Calculated properties

SrYMgIn (P4mm) by DFT (r2SCAN) → electronic DOS at the Fermi energy 0.51 per eV per atom
Ac₃WO₆Cl₃ (P6₃/m, hexagonal) by DFT (r2SCAN) → computed band gap 3.5 eV